PET-OMAD-S (machine-learned potential) gives cubic TiRhCu4 (space group F-43m, #216) an enthalpy of formation of -0.2 eV per atom.
PBEsol gives tetragonal Rb2SeCl4I2 (space group I4/mmm, #139) a highest Γ-point phonon frequency of the simulation cell of 262.1 cm⁻¹.
LDA gives cubic CaGeF6 (space group Fm-3m, #225) an average high-frequency dielectric constant of 1.923, a n∞ (orientational average) of 1.387 and a refractive index difference ne − no of 0.000.
HSE06 predicts that Ba2Lu2O5 (space group P4/mmm) (+3% biaxial strain in the (001) plane, other dimensions held) has a calculated minimum vertical band gap of 3.371 eV.
r²SCAN predicts that monoclinic Rb2N2F (space group C2/m, #12) has an a of 7.322 Å, a cell length b of 3.997 Å, a length of lattice vector c of 7.943 Å, a crystal density of 3.364 g/cc, a mean distance to the closest neighbouring atom of 2.154 Å and a mean separation ⟨d⟩ between rubidium and its 8 closest neighbors of 2.978 Å.
vdW-DF3-opt1 gives VPd (space group P4/mmm) a D(E) averaged from about 0.2 eV below to about 0.2 eV above EF of 0.945 states/eV per atom, an average electron speed at the Fermi level of 3.903 10⁵ m/s, a free-carrier plasma energy averaged over all directions of 5.633 eV, a ħω_p,ab of 5.634 eV, a c-axis unscreened plasma energy of 5.629 eV and a mean ρ0 × λ over crystal directions of 7.045 10⁻¹⁶ Ω m².
HSEsol gives rhombohedral Ni4Au (space group R-3m, #166) (at 2 GPa) (remark: doubtful: the cell isn't fully relaxed) a D(E) averaged from about 0.2 eV below to about 0.2 eV above EF of 0.444 states/eV per atom, a spin polarization ratio near the Fermi energy of -54.06 % and a largest on-site spin moment of 1.008 μB.
PBEsol predicts that trigonal BaFe2O6 (space group P-31m, #162) (remark: not the ground state) has a V/N of 13 Å³/atom.
PBEsol predicts that rhombohedral Ga3Al2AsSb4 (space group R3m, #160) (remark: without LO-TO splitting) has a highest optical phonon frequency at Γ of 326 cm⁻¹.
PBEsol gives tetragonal Ti4PtCu (space group P4/mmm, #123) (on the lattice of Ti4PtAg) (remark: without LO-TO splitting) a highest optical phonon frequency at Γ of 288 cm⁻¹.
HSE06 gives orthorhombic Mo2IrCuAl2 (space group F222, #22) a V/N of 15 Å³/atom.
HSE06 predicts that monoclinic Pb3SnS4 (space group C2/m, #12) (+0.75% biaxial strain in the (001) plane) has a calculated bandgap of 0.6 eV.